Computed values

| formula | symmetry | method | result | measured |
|---|---|---|---|---|
| kesterite Cu2ZnSiS4 | I-4 | HSE | computed Eg^dir 2.98 eV; ρ 3.95 g/cm3; energy above the convex hull of competing phases -26 meV per atom | Cu2ZnSiS4 (wurtz-stannite, Pmn21): smallest direct gap = 3.32 eV (300 K); Cu2ZnSiS4 (β, orthorhombic): density = 3.981 g/cm³ (180 K, X-ray density) |
| PdIn2O4 | P21/c | r²SCAN+rVV10 | elastic shear modulus 62 GPa; modulus of elasticity 166 GPa | - |
| monoclinic Rb2Bi2Hf3S10 | C2/m | r²SCAN+rVV10 | magnetic moment per atom 0.00 μB per atom | - |
| orthorhombic Sc4HfN5 | Immm | r²SCAN | magnetic moment per atom 0.00 μB per atom | - |
| orthorhombic manganese(IV) oxide (MnO2) | Pnma | r²SCAN+rVV10 | ρ 5.12 g/cm3; energy above the convex hull of competing phases 11 meV per atom; cohesive energy 5.12 eV atom⁻¹ | MnO2 (phase not stated): density = 4.9 g/cm³ (specific gravity), cohesive energy = 1299.1 kJ/mol (enthalpy of atomisation at 298 K) |
| monoclinic CaCeTiN3 | C2/c | HSE | computed Eg^dir 1.96 eV; computed band gap in the presence of spin-orbit coupling 1.92 eV | - |
| trigonal TlTiSbO6 | P312 | r²SCAN+rVV10 | B0 159 GPa | - |
| rhombohedral LuIn(BO3)2 | R-3 | r²SCAN | ρ 6.20 g/cm3; energy above the convex hull of competing phases 4 meV per atom; cohesive energy 6.38 eV atom⁻¹ | - |
| hexagonal Sc2Mg2Zr4Nb2Al9 | P-6m2 | r²SCAN | B0 107 GPa | - |
| orthorhombic AgTaMo2S6 | Cmcm | r²SCAN+rVV10 | ΔEf -0.95 eV atom⁻¹ | - |
| monoclinic Pt7IrO15F | Pm | B3LYP | computed bandgap energy 1.18 eV | - |
| monoclinic zirconium(IV) sulfide (ZrS2) | P21/m | r²SCAN+rVV10 | magnetic moment per atom 0.00 μB per atom | - |